Compound & Symmetry & Theory & Remark & Magnetic moment per atom [μ_B/atom] \\
\hline
BiNiO$_{3}$ & R3 & r2SCAN+U & - & 0.00 \\
LiInSeS & R3m & r2SCAN+rVV10 & - & 0.00 \\
ordered Hf$_{0.5}$Zr$_{2.5}$N$_{4}$ & Cm & r²SCAN & - & 0.00 \\
Li3TaMo2Os2Ir4 & Immm & r2SCAN+rVV10 & - & 0.00 \\
Ba2ZrWO6 & Fm-3m & r²SCAN & - & 0.00 \\
LiBiSiS4 & P4/nnc & r²SCAN & - & 0.00 \\
BiSn2O6 & P42/mnm & r²SCAN & - & 0.00 \\
Sc$_{3}$AsSe & R3m & r²SCAN & the magnetic order is undecided & 0.26 \\
SrZnBiH & P3m1 & HSE06 & - & 0.00 \\
ScIrTe & Pnma & r2SCAN+rVV10 & - & 0.00 \\
Sr4Re6O19 & Pn-3 & r²SCAN & the magnetic order is undecided & 0.00 \\
ZnGa$_{2}$GeN$_{4}$ & Pmn2$_{1}$ & HSE06 & - & 0.00 \\
TaSbN$_{2}$ & R$\bar{3}$m & r2SCAN+rVV10 & - & 0.00 \\
Li$_{3}$YAs$_{2}$ & P$\bar{3}$m1 & r²SCAN & - & 0.00 \\
LaRu3B2 & P6/mmm & revTPSS & - & 0.00 \\
TlAuGeTe$_{3}$ & Cmcm & r²SCAN & - & 0.00 \\
TiSeO$_{4}$ & Pna2$_{1}$ & r2SCAN+rVV10 & - & 0.00 \\
FeB2O4 & I-42d & r2SCAN+U & the magnetic order is undecided & 0.19 \\
AgHg$_{4}$Br$_{5}$ & Imm2 & r2SCANh & - & 0.00 \\
ZnV$_{2}$WO$_{6}$ & R3 & r2SCAN+U & - & 0.00 \\
RaIn$_{4}$Te$_{7}$ & Pc & r²SCAN & - & 0.00 \\
MgGeN$_{2}$ & I$\bar{4}$2d & HSE06 & - & 0.00 \\
ZnGaSnAs$_{3}$ & C222$_{1}$ & HSE06 & - & 0.00 \\
SnSbTe & P4/nmm & r2SCAN+rVV10 & - & 0.00 \\
ZnScGaS4 & I-4 & r²SCAN & - & 0.00 \\
Zr$_{3}$TaN$_{4}$ & R$\bar{3}$m & r²SCAN & - & 0.00 \\
Bi8TiF6 & C2/m & r²SCAN & - & 0.00 \\
NaLiSrMgF$_{6}$ & Pc & r²SCAN & - & 0.00 \\
ordered Sr$_{0.5}$Ca$_{0.5}$In$_{2}$SbAs & P2$_{1}$/m & HSE06+D3 & - & 0.00 \\
Re$_{6}$RuPt & P$\bar{6}$m2 & r²SCAN & - & 0.00 \\
Pb$_{2}$TiVO$_{6}$ & Ima2 & r2SCAN+U & - & 0.00 \\
Sr$_{3}$Bi$_{2}$O$_{6}$ & R3c & r2SCANh & - & 0.00 \\